At the r2SCAN level, tetragonal Ta$_8$MoGa$_2$Sn(203) in P4$_2$/mmc shows a surface energy γ of 2.3 J m-2.

At the r2SCAN level, CsCl-type CoAl(210) shows a surface energy γ of 2.7 J m-2.

According to r2SCAN+rVV10, hexagonal CsNaY$_3$(O$_2$)F$_9$(10$\bar{1}$1) in P$\bar{6}$m2 has a surface energy γ of 0.8 J m-2.

According to r2SCAN, rhombohedral Ti$_8$C$_5$(01$\bar{1}$5) in R$\bar{3}$m has a surface energy γ of 2.6 J m-2.

At the r2SCAN level, rhombohedral PbBiTe$_4$(0001) in R$\bar{3}$m shows a surface energy γ of 0.1 J m-2.

According to r2SCAN, orthorhombic TaAlSi(111) in Cmcm has a surface energy γ of 1.7 J m-2.

According to r2SCAN+rVV10, the (110) surface of Rb2Sn2S3 in I213 has a surface energy γ of 0.3 J m-2.

According to r2SCAN+rVV10, monoclinic Li$_6$Sn$_4$S$_5$(110) in C2/m has a surface energy γ of 0.5 J m-2.

According to r2SCAN, the (021) surface of CaRhSn2 in Cmcm has a surface energy γ of 0.8 J m-2.

At the r2SCAN level, delafossite AgAlO$_2$(01$\bar{1}$2) in R$\bar{3}$m shows a surface energy γ of 1.0 J m-2.

At the r2SCAN level, tetragonal AgIn$_5$(103) in P4/mmm shows a surface energy γ of 0.4 J m-2.

At the r2SCAN level, orthorhombic MgAlIrS$_4$(001) in Imma (remark: may be polar) shows a surface energy γ of 1.1 J m-2.

At the r2SCAN level, the (011) surface of CaZrTa2O2N4 in P1 shows a surface energy γ of 1.6 J m-2.

At the r2SCAN+rVV10 level, orthorhombic Li$_3$SnGe$_2$(131) in Cmmm shows a surface energy γ of 0.7 J m-2.

At the r2SCAN level, cubic Li$_3$Al(110) in Pm$\bar{3}$m shows a surface energy γ of 0.5 J m-2.

According to r2SCAN, monoclinic TiGeO$_4$(11$\bar{1}$) in P2/c has a surface energy γ of 1.0 J m-2.

At the r2SCAN+U level, the (10-1) surface of LaFeGe2O7 in P21/c shows a surface energy γ of 1.0 J m-2.

According to r2SCAN+rVV10, tetragonal CdIn$_2$GeAs$_4$(110) in I$\bar{4}$ has a surface energy γ of 0.7 J m-2.

At the r2SCAN level, cubic Sc$_2$Rh$_6$B(110) in Fm$\bar{3}$m shows a surface energy γ of 2.4 J m-2.

At the r2SCAN+rVV10 level, orthorhombic Ba$_2$CeS$_4$(101) in Pbam shows a surface energy γ of 0.7 J m-2.

According to PBEsol, hexagonal Nb$_4$BAs$_3$(10$\bar{1}$2) in P6$_3$/mmc has a surface energy γ of 2.4 J m-2.

At the r2SCAN level, trigonal Mg(BF$_4$)$_2$(0001) in P$\bar{3}$m1 shows a surface energy γ of 0.1 J m-2.

According to r2SCAN, tetragonal Sc$_4$Tc$_2$AlSi(101) in P4/mmm has a surface energy γ of 1.8 J m-2.

At the r2SCAN level, orthorhombic ZnGaGeN$_3$(010) in Pna2$_1$ shows a surface energy γ of 1.8 J m-2.

At the r2SCAN level, rhombohedral CuSiP(01$\bar{1}$5) in R3m (remark: may be polar) shows a surface energy γ of 0.7 J m-2.

At the r2SCAN level, the (010) surface of CuVF6 in P-1 shows a surface energy γ of 0.2 J m-2.

According to r2SCAN, orthorhombic PbSc$_2$S$_4$(001) in Pnma has a surface energy γ of 0.5 J m-2.

According to r2SCAN, hexagonal MgTa$_3$N$_4$(0001) in P6$_3$/mmc has a surface energy γ of 2.7 J m-2.

At the r2SCAN level, tetragonal ScGaAl$_2$(112) in P4/mmm shows a surface energy γ of 1.3 J m-2.

According to r2SCAN, orthorhombic YSbS$_3$(013) in Pnma has a surface energy γ of 0.4 J m-2.

According to r2SCAN, rhombohedral Al$_2$H$_3$F$_3$(10$\bar{1}$1) in R32 (remark: may be polar) has a surface energy γ of 1.5 J m-2.

At the r2SCAN level, orthorhombic KNa$_2$Pb$_3$Mg$_3$In$_3$Se$_{12}$(510) in Imma shows a surface energy γ of 0.3 J m-2.